Computed values

La2Pd2Sn (P4/mbm) by HSE12 → density of electronic states g(E) within roughly 0.2 eV on either side of the Fermi level 0.401 states/eV per atom